{"formula": "6H-SiC", "sg": "P63mc", "case": "initialized in form 2 of P63mc", "xc": "PBEsol", "total energy with respect to the P63mc structure (form 1) [meV atom⁻¹]": -0.03}
{"formula": "4H-ZnS", "sg": "P63mc", "case": "initialized in form 2 of P63mc", "xc": "PET-OMat-S+D3(BJ) (machine-learned potential)", "total energy with respect to the P63mc structure (form 1) [meV atom⁻¹]": 0.38}